Calculated properties

* Hf2P3I3 (No. 6): PET-OMat-S (machine-learned potential) (remark: doubtful: it includes the strain energy of another functional's geometry) energy of formation -0.43 eV/atom
* LiPbN (No. 131): DFT (PBEsol) elastic constant C33 118.8 GPa, elastic constant C44 1.80 GPa
* Sn4PbGe3 (No. 156): GFN1-xTB (tight binding) volume 30.5 Å³/atom
* LiPd2Sn (No. 225): DFT (r2SCAN) elastic constant C44 58.80 GPa, Poisson's ratio (Hill average) 0.397